Computed values

* B$_{3}$NP$_{2}$ in No. 44, -1.5% [010] uniaxial strain: PBEsol on HSE06 bands+SOC (remark: doubtful) p-type carrier mobility at 300 K (orientational average) 728.1 cm²/Vs, mean transverse hole mobility μ$_{h}$ (⊥ loading axis, T = 300 K) 1017 cm²/Vs
* BeSe in No. 164: PBEsol on HSE06 bands+SOC p-type carrier mobility at 300 K (orientational average) 195.3 cm²/Vs, μ$_{h}$ in the basal plane at 300 K 267.8 cm²/Vs, hole mobility μ$_{h}$ along [001] at 300 K 50.34 cm²/Vs